Simulation summary

Crystal; Space group; Case; Theory; Result
AlCu; R-3m, No. 166; -; DFT-PBE; DOS within ~0.2 eV of EF 0.317 states/eV per atom
L12 NbCo3; Pm-3m; -; DFT-PBE; "DOS within ~0.2 eV of EF 0.963 states/eV per atom; mean Fermi velocity ⟨vF⟩ 2.689 10⁵ m/s"
C3Ti2V(001) slab; Immm, No. 71; 18.0 Å thick film; DFT-PBEsol; DOS within ~0.2 eV of EF 0.350 states/eV per atom
InTe; Fm-3m, No. 225; -; DFT (LDA); DOS within ~0.2 eV of EF 0.496 states/eV per atom
CoO; -; (001) film, about 12 Å thick, with Mn for the outermost Co; rVV10+U; "DOS within ~0.2 eV of EF 0.577 states/eV per atom; spin polarization ratio near the Fermi energy -81.25 %; largest single-site spin moment (m_max) 4.506 μ_B"
Zr4TaC5; I4/mmm; (110) surface, 9.2 Å film; DFT-PBEsol; DOS within ~0.2 eV of EF 0.200 states/eV per atom
IrSn4; Ccce; (110) surface, 5.6 Å film; DFT-r2SCAN; DOS within ~0.2 eV of EF 0.503 states/eV per atom
orthorhombic Cu2GeSe3; -; -; PBE+D3(BJ); DOS within ~0.2 eV of EF 0.172 states/eV per atom